DFT results

We ran MACE-MPA-0 (machine-learned potential) on a neutral vacant Co site in CoNiCu (space group P3m1, trigonal) (27-atom cell, from the pure elements) and found that its E_f is 1.36 eV.

We ran LDA on a neutral vacant O site (site 3 of 4) in TiRu2IrO8 (space group Cmm2, orthorhombic) (24-atom cell, from the pure elements) and found that its E_f is 4.28 eV.

When a neutral In antisite on the Ga site in ordered In0.75Ga0.25Se (space group P3m1, trigonal) (32-atom cell, from the pure elements) is calculated with PBE+D3(BJ), the E_f is 0.02 eV.

When a neutral vacant Ni site (site 2 of 3) in PtNi3Si4 (space group Pm, monoclinic) (32-atom cell, from the pure elements) is calculated with SevenNet-l3i5 (machine-learned potential), the E_f is 1.44 eV.

When a neutral O self-interstitial in AlSi2TaO8 (space group I-4m2, tetragonal) (24-atom cell, from the pure elements) is calculated with MACE-MPA-0 (machine-learned potential), the E_f is 2.29 eV.

When a neutral vacant Te site (next to 2 Ge and 4 Sn) in ordered Sn0.5Ge0.5Te (space group P4/mmm, tetragonal) (32-atom cell, from the pure elements) is calculated with r2SCAN (remark: doubtful: it includes the strain energy of another functional's geometry), the E_f is 1.83 eV.

When a neutral Li-on-Na antisite in Na2Li2Ba3SrH12 (space group P-4m2) (40-atom cell, from the pure elements) is calculated with PBE+D3 (remark: doubtful: it includes the strain energy of another functional's geometry), the E_f is -0.82 eV.

We ran r2SCAN on a neutral Si-on-Ge antisite (3-fold site) in SnSi5C4Ge2 (space group P3m1) (36-atom cell, from the pure elements) (remark: doubtful: it includes the strain energy of another functional's geometry) and found that its E_f is -0.26 eV.

When a neutral Pt vacancy in HfPtSi (space group F-43m) (24-atom cell, from the pure elements) is calculated with MACE-MPA-0+D3(BJ) (machine-learned potential), the E_f is 2.88 eV.

When a neutral vacant I site in Y2GeI2 (space group R-3m, rhombohedral) (35-atom cell, from the pure elements) is calculated with r2SCAN+D3(BJ) (remark: doubtful: it includes the strain energy of another functional's geometry), the E_f is 3.47 eV.

We ran PBEsol on a neutral Al-on-As antisite (site 1 of 3) in GaAl7As8 (space group C2/m) (32-atom cell, from the pure elements) and found that its E_f is 1.43 eV.

When a neutral S vacancy (next to 3 Cr) in MoCrS4 (space group P-6m2) (24-atom cell, from the pure elements) is calculated with rVV10 (remark: doubtful), the E_f is 2.24 eV.